compound; symmetry; case; observed; theory; calculated bandgap [eV]
Ca2Pd4InSn; -; (10-10) film, about 8 Å thick; -; HSE06; 0.0
Au7CdInGa2; C2, #5; -; -; HSE12; 0.0
Ga2PAs; -; (0001) film, about 13 Å thick, with Al for the outermost Ga; -; HSE06; 0.0
MgBe2S3; Cc, #9; -; -; evGW0@PBEsol; 4.4
IrRh5Pt2Al8; Fmmm; -; -; r²SCAN+SOC; 0.0
HfZrTiNi4As3P; Pm, #6; -; -; HSE06; 0.0
Rh3Pt(110) surface; P4/mmm, #123; 5.7 Å film; -; r²SCAN; 0.0
Ru4Rh3(0001) surface; P63/m, #176; 10.7 Å film; -; HSE06; 0.0
ZnSe (zinc selenide); R3m, #160; (11-20) slab, 8.0 Å film; bulk ZnSe (sphalerite, F-43m): band gap 2.58 eV (at Γ); r²SCAN; 2.6
Hf2Pt2S3Se5; Cm, #8; ultrathin sheet, 1 layer; -; HSE06+D3; 1.4
MgCdZnSe3; P3m1; (11-20) surface, 4.2 Å film; -; PBEsol; 2.4
Zn2CuAg12; Immm, #71; -; -; r²SCAN+rVV10; 0.0
ZrSnTeS3; -; ultrathin sheet; -; HSE06; 0.0
SrCO3 (strontium carbonate); Ama2, #40; (110) slab, 5.4 Å film; -; HSE06; 5.1
MgLi2SiSeS3; Cm, #8; -; -; HSE06; 4.0
Hf3RhPd2Al3; -; (10-10) thin film, about 12 Å thick (on the ordered crystal's own axes); -; HISS; 0.0
VB3(11-20) surface; R-3m, #166; 7.3 Å film; -; r²SCAN; 0.0
Pd5Se2(001) surface; C2/c, #15; 13.6 Å film; -; HSE06; 0.0
TiNbWAl; F-43m; (110) surface, 11.2 Å film; -; HSE06; 0.0
TiNb2Ga4(101) surface; I4/mmm, #139; 12.6 Å film; -; HSE06; 0.0
BaNiAuP(101) surface; P4/nmm, #129; 7.3 Å film; -; r²SCAN; 0.0
PbFCl-type bismuth oxybromide; -; -; band gap 2.75 eV (indirect); mTASK; 3.6
MnCuPt8Pd6; Cmmm; -; -; r²SCAN; 0.0
NbMo2Se6; Cm, #8; ultrathin sheet, 2 layers; -; HSE06+D3(BJ); 0.0